crystal	symmetry	system	method	remark	bulk modulus B_0 [GPa]
Sr3CaNi4O8	No. 6	-	rigid-ion Morse (force field)	-	109
CoNi2PdGe4	No. 6	-	PET-OMat-S (machine-learned potential)	-	136
Ni2CoCuSn4	No. 164	-	PBEsol	-	122
VFeGa	No. 107	-	HSEsol	-	224
Ni2SbAsO8	Imm2	-	SevenNet-0 (machine-learned potential)	-	103
TiNbSb	No. 107	-	r2SCAN	-	146
NiSiP2	No. 46	-	PET-OMat-S (machine-learned potential)	-	105
Sr2RhCdN	No. 123	constrained to the Sr2RhZnN lattice	MACE-MPA-0 (machine-learned potential)	-	56
W2GaC	P63/mmc	-	PBEsol	-	223
PtAuPb2	No. 51	-	PET-OMAD-S (machine-learned potential)	-	63
Sn3ZnS4	No. 221	-	PET-OMat-S (machine-learned potential)	-	56
K5CuAs2	R-3m	-	MACE-MPA-0 (machine-learned potential)	-	15
Sc2CF2	No. 166	-	SevenNet-0+D3(BJ) (machine-learned potential)	-	102
La2FeIr4Ga3	No. 115	-	PBEsol	not the ground state	148
Y3Ni2Hg3	No. 189	-	MACE-MPA-0 (machine-learned potential)	-	68
In2GaBP4	No. 121	-	PBEsol	-	87